Computed values

Calculations on Rb2InAsI6 in R3 (at 1 GPa) with PBEsol (remark: without LO-TO splitting) yield a maximum zone-center phonon frequency (no LO-TO splitting) of 135 cm^-1. Calculations on Al2GaAs2Sb in I-4m2 (+0.75% uniaxial strain parallel to [100]) with PBEsol (remark: without LO-TO splitting) yield a maximum zone-center phonon frequency (no LO-TO splitting) of 363 cm^-1. Calculations on HfZrMo4 in F-43m with MACE-MPA-0 (machine-learned potential) (remark: without LO-TO splitting) yield a maximum zone-center phonon frequency (no LO-TO splitting) of 212 cm^-1. With HSE06, we obtain for RhLaSi3 in I4mm (remark: without LO-TO splitting) a maximum zone-center phonon frequency (no LO-TO splitting) of 369 cm^-1.